DFT results

| compound | space group | functional | powder-averaged static SHG coefficient [pm/V] | maximum static SHG coefficient for parallel polarizations [pm/V] |
|---|---|---|---|---|
| Hg2BeTe3 | Cc | r²SCAN, static, by perturbation theory | 163.14 | 243.54 |